{"formula": "ordered ZrSe₁.₅S₀.₅", "case": "two-dimensional crystal, biaxial in-plane strain ε = +3%", "xc": "MS2", "hole mass (harmonic mean over directions) [m_e]": 0.234, "energy relative to the unstrained cell [meV/atom]": 17.02, "mean in-plane stress, positive in tension [N/m]": 2.252}
{"formula": "CdHgBeTe₃", "sg": "P3m1, trigonal", "case": "uniaxially strained by -0.75% along [11̄00]", "xc": "PBE", "hole mass (harmonic mean over directions) [m_e]": 0.128, "energy relative to the unstrained cell [meV/atom]": 0.237, "uniaxial stress, positive in tension [GPa]": -0.303}
{"formula": "BiSb3S6", "case": "sheet, +1% uniaxial strain in its plane, at right angles to a shortest lattice vector", "xc": "PBE", "hole mass (harmonic mean over directions) [m_e]": 4.849, "energy relative to the unstrained cell [meV/atom]": 0.005, "uniaxial stress, positive in tension [N/m]": 0.058}
{"formula": "Cu2PbO2", "sg": "C2/c", "case": "+2.25% shear strain between [001] and [010]", "xc": "PBEsol", "remark": "doubtful", "hole mass (harmonic mean over directions) [m_e]": 1.346}
{"formula": "Ca₂AlAsO₆", "sg": "Fm3̄m, cubic", "case": "at a pressure of 6 GPa", "xc": "PBE", "remark": "doubtful", "hole mass (harmonic mean over directions) [m_e]": 0.932}
{"formula": "Mg₃Cd₃Zn₂S₈", "sg": "C2/m, monoclinic", "xc": "GLLB-SC", "hole mass (harmonic mean over directions) [m_e]": 0.592}
{"formula": "YLuSi₂O₇", "sg": "C2, monoclinic", "xc": "r2SCAN", "hole mass (harmonic mean over directions) [m_e]": 2.598}
{"formula": "AlPO₄", "sg": "I4̄, tetragonal", "xc": "GLLB-SC", "hole mass (harmonic mean over directions) [m_e]": 4.683}